DFT results

crystal, system, theory, remark, result
O vacancy with 2 added F atoms near the amorphous HfO2/amorphous InGaZnO4 interface, "a-HfO2 side of interface 1, d = 5.7 Å", HSE06 hybrid DFT, one site in one model; a lower structure may be missing; includes a wider rearrangement of the stack; not checked against measurements, "Eb relative to 2 free F atoms (positive if bound), at fixed charge q = +2 5.77 eV; E_bind(2 F) referenced to free atoms, positive for binding, at EF = EV of a-InGaZnO4 5.77 eV"
near-interface O vacancy complexed with 2 F atoms at a-SiO2/monolayer MoS2, "a-SiO2 side of interface 1, d = 1.8 Å", HISS, one site in one model; includes a wider rearrangement of the stack; not checked against measurements, binding energy (positive if bound) relative to 2 free F atoms (Fermi level at the VBM of monolayer MoS2) 11.12 eV